{"compound": "Cs3CuSe4Ti", "space_group": "#13", "system": "temperature: 200", "method": "Boltzmann equation in PET-OMAD, on a structure that the potential relaxed and DFT didn't", "wave-like tunneling fraction of κ_L at 200 K from the Boltzmann transport equation with a machine learning potential [%]": 31, "fraction of the scattering of heat-carrying phonons arising from four-phonon (4ph) processes at 200 K in a Boltzmann transport calculation with a machine learning interatomic potential (MLIP) [%]": 14, "thermal-conductivity-weighted median phonon mean free path at 200 K from the BTE with a machine-learning interatomic potential [nm]": 3.0}
{"compound": "sodium iodide", "space_group": "#166", "system": "temperature: 200", "method": "Boltzmann equation in PET-MAD, on a structure that the potential relaxed and DFT didn't", "wave-like tunneling fraction of κ_L at 200 K from the Boltzmann transport equation with a machine learning potential [%]": 6, "fraction of the scattering of heat-carrying phonons arising from four-phonon (4ph) processes at 200 K in a Boltzmann transport calculation with a machine learning interatomic potential (MLIP) [%]": 16, "thermal-conductivity-weighted median phonon mean free path at 200 K from the BTE with a machine-learning interatomic potential [nm]": 18.2}